Simulation summary

r²SCAN run on O-vacancy defect with 2 added H near the interface of amorphous SiO2 on amorphous InGaZnO4, model 2, 0.5 Å into the amorphous InGaZnO4 from interface 2 (remark: one site in one model; the defect moves or rebonds away from this site; a lower structure may be missing; the passivant doesn't stay bonded at the defect; binding against interstitial H probably comes from the glass's unlike sites, not an attraction; a nearby site is lower; a lower state of another sort isn't counted; includes a wider rearrangement of the stack; an unsure charge correction; not checked against measurements) finished: binding energy of 2 H atoms relative to separate interstitials 5.0 Å into amorphous SiO2 (positive if bound), Fermi level in the middle of the amorphous InGaZnO4 band gap = 0.42 eV